Q: What does r2SCAN give for Hf2InC (R-3m)?
A: The ρλ perpendicular to the c-axis is 14.79 10⁻¹⁶ Ω m², the ρλ figure of merit for c-axis transport is 70.23 10⁻¹⁶ Ω m² and the energy relative to the P63/mmc phase is 26.03 meV per atom.

Task: estimate the DD-RSH-CAM result for YFI2 (P63/mmc).
Answer: computed direct band gap 4.471 eV

Task: estimate the r2SCAN result for Ba2ScSnO6 (Fm-3m).
Answer: density of states within about 0.2 eV of the Fermi energy 0.787 states/eV per atom, GH 75.70 GPa, isotropic Young's modulus in the Voigt–Reuss–Hill (VRH) scheme 192.8 GPa, stiffness matrix element C11 261.2 GPa, stiffness matrix element C12 82.01 GPa and stiffness matrix element C44 67.62 GPa

Q: What does PBEsol give for LuSc3In4 (I4/mmm)?
A: The ΔHf is -0.5 eV atom⁻¹.

Q: What does LDA give for ScIn2AlN4 (R-3m)?
A: The direction-averaged hole mass mh (harmonic mean) is 0.580 m0.

Q: What does PET-OMat-S (machine-learned potential) give for TiLaSiGe₂ (I4̄m2, No. 119)?
A: The stiffness matrix element C44 is 53.63 GPa, the νH is 0.262, the polycrystalline longitudinal sound velocity is 4.950 km/s, the transverse elastic wave velocity in the polycrystal is 2.811 km/s and the Debye temperature (elastic) is 342.4 K.

Q: What does LDA give for MoPtNi2 (I-4m2)?
A: The computed energy gap is 0.0 eV.

Task: estimate the r²SCAN+D4 result for SiP (C2/m, No. 12) (uniaxial strain ε = -1.5% along [010]).
Answer: elastic strain energy 2.462 meV per atom and σ_uniaxial (tensile > 0) -2.563 GPa

Q: What does r²SCAN+D3(BJ) give for MgSrS₂O₈ (R3̄, No. 148)?
A: The ΔHf is -2.3 eV atom⁻¹.

Task: estimate the PBEsol result for ErLuV2O8 (I-4).
Answer: largest single-site spin moment (m_max) 2.884 μB

Q: What does MACE-MPA-0 (machine-learned potential) give for MoTiZr (I4mm, No. 107) (remark: without LO-TO splitting)?
A: The highest-frequency Γ mode without LO–TO splitting is 214 cm-1.

Q: What does PET-OMat-S (machine-learned potential) give for La2SbSe (P4/mmm)?
A: The lowest zone-centre optic mode frequency (negative when imaginary) is 60.68 cm-1.

Task: estimate the r2SCAN result for Cd₂GeSiSb₄ (I4̄, No. 82).
Answer: volume 31 Å^3/atom

Q: What does PET-OMAD-S (machine-learned potential) give for Zn₃HgTe₃S (Cm, No. 8)?
A: The volume is 27 Å^3/atom.

Q: What does r2SCAN give for Cu₂PdCoN (P4/mmm, No. 123) (-3% (001) biaxial strain) (remark: doubtful: the cells may be in different spin or electronic states, so their differences needn't come from the stated change)?
A: The elastic strain energy is 6.067 meV per atom.

Task: estimate the r2SCAN result for ZnVCaF₆ (P312, No. 149) ((0001) plane strained biaxially by +3.6%, remaining dimensions unchanged).
Answer: total magnetic moment per atom 0.3 Bohr magnetons per atom